Calculated properties

We ran r2SCAN molecular dynamics on the recoil ejection of H from the surface of H-terminated Si(111) (one H per surface Si) after addition of 1.7 HCl per nm² (kick along the outward normal to the H atom, which has 1 H-Si bond to the surface and is outermost, 1.15 nm² cell at 0 K, one trajectory after a recoil of 4.131 eV) and found that its height of the H atom above its initial position at 1.98 fs is 0.54 angstrom, its height of the H atom above its initial position at 4.34 fs is 1.06 angstrom, its height of the H atom above its initial position at 7.51 fs is 1.55 angstrom, its height of the H atom above its initial position at 11.71 fs is 2.00 angstrom and its height of the H atom above its initial position at 18.8 fs is 2.54 angstrom.
We ran r2SCAN molecular dynamics on the recoil ejection of H from the surface of 4H-SiC(0001), with one OH on each top Si atom (kick along the outward normal to the H atom, which has 1 H-O bond to the surface and is outermost, 0.98 nm² cell at 0 K, one trajectory after a recoil of 6.218 eV) and found that its height of the H atom above its initial position at 1.63 fs is 0.53 angstrom, its height of the H atom above its initial position at 3.71 fs is 1.03 angstrom, its height of the H atom above its initial position at 8.23 fs is 1.54 angstrom, its height of the H atom above its initial position at 16.05 fs is 2.02 angstrom, its height of the H atom above its initial position at 23.72 fs is 2.51 angstrom and its height of the H atom above its initial position at 32.22 fs is 3.03 angstrom.